| crystal | case | theory | remark | result |
|---|---|---|---|---|
| gaseous Si(OH)4 | name: tetrahydroxysilane | ωB97X-D3(BJ) | - | Si Hirshfeld charge 0.56 e; sum of the O and H Hirshfeld charges in each hydroxo ligand -0.14 e |
| 4H-SiC | fluorine in an interstitial position adjacent to oxygen in an interstitial position (Fᵢ–Oᵢ), 4H structure, net charge +1, Cs-symmetric geometry | DFT (r2SCAN) | - | O-C bond distance at the defect site 1.391 Å; F-C bond distance at the defect site 1.449 Å; net integrated spin magnetization 0 μB |
| low-density amorphous InGaZnO₄ (5.24 g/cm³) | O atom (of a hydroxyl; neighbours Ga at 2.09 Å (which has 5 O), Ga at 2.10 Å (5 O), Zn at 2.15 Å (4 O); H at 0.968 Å; 0.97 Å from the defect) at interstitial H (charge +1; as a hydroxyl; nearest metals Ga at 2.4 Å, Ga at 2.5 Å, Ga at 2.5 Å, Ga at 2.6 Å and Zn at 2.8 Å), smeared by 1 eV, energy axis anchored to the peak position measured for ZnO | LAK with a full core hole on r2SCAN geometries | not checked against measurements; a learned potential made the glass | O K-edge XAS peak cross-section (1st of 2 peaks) 1.60 Mb; O K-edge absorption cross section at the 2nd of 2 peaks 0.73 Mb |
| bare TiN(100) | (2,4-dimethylpentadienyl)(ethylcyclopentadienyl)ruthenium adsorbed on a full inhibitor layer of butanal (bound by butanal → C4H7O* + ½ H2; 5.6 per nm²), less one molecule per cell,, 1.78 nm² cell | transition-state theory on optB88-vdW//r2SCAN+rVV10 | not checked against measurements; with estimated vibrations | activation energy of non-dissociative desorption at 250 °C (Arrhenius) 0.82 eV; log10 of the molecular desorption rate constant in s⁻¹ at 150 °C 9.1; log10 of the molecular desorption rate constant in s⁻¹ at 250 °C 11.0; log10 of the molecular desorption rate constant in s⁻¹ at 350 °C 12.2 |
| β-Si3N4(0001) with 6.0 NH2 and 6.0 NH per nm² | surface N atom (bonded to 2 H and Si, and to Hf of the adsorbate; donating an H bond to N; 0.1 Å above the adsorbate-free surface's top heavy atom) beside intact adsorbed Hf(OiPr)4, coverage 0.67 per nm² | HSE06 ΔSCF on r2SCAN+rVV10 geometries | its lab check passed, but had no case like this | N 1s XPS binding energy referred to the vacuum level of the surface before adsorption and calibrated to a single measured peak 402.53 eV; E_B(N 1s) − E_B(substrate N 1s) 2.09 eV |
| gas-phase reaction SiH(CH3)3 → Si(CH3)3 + H | - | a collision-limit estimate on r2SCAN-D4//PBE0-D3(BJ) with Lindemann falloff | not checked against measurements | log k upper limit (base 10, k in s⁻¹) at 300 °C and 100 Pa N₂ -17.3 |
| gaseous Rh(iPr-amd)(CO) | name: carbonyl(N,N'-diisopropylacetamidinato)rhodium | B2GP-PLYP-D3(BJ)//ωB97X-D3(BJ) | not checked against measurements | IE_ad 6.86 eV; electron affinity at the fixed neutral geometry 0.88 eV; adiabatic electron affinity 1.38 eV; anion vertical electron detachment energy (VEDE) 2.13 eV |
| Ga₂O₃ in the amorphous phase | O atom (bonded to 3 Ga; 3.68 Å from the defect) at interstitial H (charge +1; as a hydroxyl; nearest metals Ga at 2.4 Å, Ga at 2.5 Å, Ga at 3.0 Å, Ga at 3.3 Å and Ga at 3.4 Å) | DFT (r2SCAN) | not checked against measurements; a learned potential made the glass; without the cell's charged background, about 0.2 eV higher per unit of positive charge; with the core hole its sign may differ | initial-state oxygen 1s core-electron binding energy minus its mean value in the film without defects 0.72 eV; initial-state O 1s core-level binding energy shift relative to the same atom in the defect-free structure 0.03 eV |